With TASK, we obtain for H interstitial close to the Ge(001)/SiO<sub>2</sub> interface (interface 2, 4.2 Å deep in Ge, 2 bonded Ge neighbours when charged +1, 1 when charged -1) (remark: one site in one model; its depth differs with its charge; the same calculation in HSE06 missed its lab check) a (+1/0) charge transition level above the Ge VBM of 0.28 eV and a (0/-1) charge transition level above the Ge VBM of 0.31 eV.
Calculations on H interstitial close to the Ge(001)/Al<sub>2</sub>O<sub>3</sub> interface (0.7 Å into the amorphous Al2O3 from interface 1, the upper (001) face of Ge against Al2O3, bonded to 1 O at charge +1, bonded to 1 O at charge -1) with HISS (remark: one site in one model; one charge is only metastable; includes a wider rearrangement of the stack; the H stays a proton, with its electrons on the stack's own atoms; its depth differs with its charge; the same calculation in HSE06 missed its lab check) yield a (+1/0) charge transition level above the Ge VBM of 2.25 eV and a (0/-1) charge transition level above the Ge VBM of -1.09 eV.
With TASK, we obtain for a normal Ge–Ge bond close to the interface between a nitrided GeO<sub>2</sub> film and a (001)-oriented Ge substrate (site in the amorphous GeO<sub>2</sub> film, 0.1 Å off interface 2, bonds to 3 germanium and 1 oxygen) (remark: one site in one model; a metastable level in HSE06; not converged with the cell's size; the same calculation in HSE06 missed its lab check) a (-1/-2) charge transition level above the Ge VBM of 0.39 eV.